AlBa₃As₃ (space group Cmce), +1.5% shear, axes [010] and [001] by PBE → computed bandgap energy 0.7 eV
PbTiSr₂O₆ (space group Fm3̄m) by r2SCAN0 → computed bandgap energy 4.1 eV